When a nanosheet of GeSb2Te4 (uniaxial strain of -1% parallel to the shortest primitive vector) is calculated with r2SCAN, the hole eff. mass (directional harmonic avg.) is 0.215 m_0.
We ran AM05 on Ge6TeSe3S2 (space group P1, no. 1) (ε_biax = -1% in the (001) plane) (remark: doubtful: the gap is so narrow that the bands may be crossed or inverted) and found that its computed bandgap is 0.1 eV.
We ran HSE06 on Ba2PtCoSb2 (space group P-6m2, no. 187) and found that its net magnetic moment μ is 0.4 μ_B/atom.
We ran r2SCAN on Zr3ReAl3Si2 (space group P-62m, no. 189) (under uniaxial strain of +2% in the [0001] direction) and found that its volume per atom is 17 Å3/atom.
When Mg5Se4Te (space group I4/mmm, no. 139) is calculated with r2SCAN, the onset energy of strong light absorption (abs. coeff. 10/μm) is 3.815 eV, the spectral reflectance at 589 nm is 20.78 %, the n(589 nm) is 2.675, the k (589 nm) is 0.000, the n(193 nm) is 2.151 and the k (193 nm) is 2.068.
When CaFe2Si2 (space group I4/mmm, no. 139) is calculated with SOGGA11, the net magnetic moment μ is 0.2 μ_B/atom.
When MoReS4 (space group P21/m) (at 8 GPa) is calculated with r2SCAN+D3(BJ), the lattice constant a is 5.600 Å, the b-axis length is 3.114 Å, the unit cell dimension c is 11.27 Å, the crystal density is 6.999 g/cm3, the ⟨dNN⟩ is 2.363 Å and the d_min(S–first shell) is 2.323 Å.
We ran PET-MAD-S 1.6+D3(BJ) (machine-learned potential) on C10H18Br2N4S2Sn (space group P-1, no. 2) (under uniaxial strain of -2.4% in the [010] direction) and found that its σ_uniaxial (tensile > 0) is -0.618 GPa.
When MnFePtNi (space group Pmmm, no. 47) (+1.5% biaxial strain in (001), no Poisson relaxation) is calculated with PBEsol, the ⟨dNN⟩ is 2.607 Å, the d_min(Pt–first shell) is 2.607 Å and the d_max from Pt to its first coordination shell is 2.620 Å.
When FrRbNaSb (space group P-3m1, no. 164) is calculated with PET-MAD-S 1.6+D3(BJ) (machine-learned potential), the formation energy is -0.5 eV per atom.
When YSiO (space group R-3m, no. 166) is calculated with MS1, the volume per atom is 17 Å3/atom.
We ran r2SCAN+rVV10 on CoPdAs (space group P4/nmm) and found that its spectral reflectance at 589 nm is 49.82 %, its n(589 nm) is 3.213, its k (589 nm) is 2.804, its n(193 nm) is 1.969 and its k (193 nm) is 1.786.